Computed values

When Ge–Te–Se glass (39 at.% Ge, 33 at.% Te and 28 at.% Se) is calculated with r2SCAN+rVV10 (remark: a learned potential made the glass), the mean Born charge (Ge) is 2.18 e, the mean Born charge (Se) is -1.83 e and the mean Born charge (Te) is -1.02 e.